Computed values

Crystal & Case & Theory & Remark & Result \\
\hline
Si(100)-(2×1), with one OH and one H on each dimer, and every OH on the same side of the row & surface O atom (bonded to H and Si, and to Nb of the adsorbate; donating an H bond to O; 0.1 Å below the adsorbate-free surface's top heavy atom) beside intact adsorbed NbCl5, coverage 0.85 per nm² & r2SCAN+rVV10 & the surface is metastable, as it has a lower form & O-H bond distance 0.99 Å; O-Si bond distance 1.73 Å; O–Nb(ads) bond length 2.19 Å; H-to-acceptor separation in the H bond donated to oxygen 1.75 Å \\
clean a-HfO2 slab & surface O atom (bonded to H and 2 Hf; 0.5 Å below the adsorbate-free surface's top heavy atom) beside reacted HCl (split into Cl (on Hf) and H (on O)), coverage = 0.84/nm2 & r2SCAN+rVV10 & one small patch, and a learned potential made the glass; other products may be lower & O-H bond distance 0.96 Å; shortest O–Hf bond 2.17 Å; d_max(O–Hf) 2.18 Å \\
hydroxylated wz-ZnO(0001) (5.6 μ-OH nm⁻²) & surface O atom (bonded to H and Zn, and to C of the adsorbate; donating an H bond to O; 0.6 Å above the adsorbate-free surface's top heavy atom) beside intact adsorbed HCOOH, coverage = 0.92/nm2 & r2SCAN+rVV10 & the slab has an unscreened polarization field; at best metastable, as a reacted form is lower; a bond of the surface opens & O-H bond distance 1.00 Å; O-Zn bond distance 2.06 Å; O–C(ads) bond length 1.48 Å; H-to-acceptor separation in the H bond donated to oxygen 1.69 Å \\
a-InGaZnO4 with OH coverage of 6.9 nm⁻² & surface O atom (bonded to H, and to Hf of the adsorbate; accepting an H bond from O, donating an H bond to O; 1.5 Å below the adsorbate-free surface's top heavy atom) beside the adsorbed product of the step O-H* + O-Hf(NMe2)3* → (O)2Hf(NMe2)2* + HNMe2 (earlier: Hf(NMe2)4 binds at O-H and loses NMe2 as HNMe2), coverage = 0.86/nm2 & r2SCAN+rVV10 & one small patch, and a learned potential made the glass; the surface is metastable, as it has a lower form; the product may have lower forms & O-H bond distance 0.97 Å; O–Hf(ads) bond length 2.01 Å; H-to-acceptor separation in the H bond donated to oxygen 1.88 Å; length of the hydrogen bond accepted from oxygen, measured between H and the acceptor 1.94 Å \\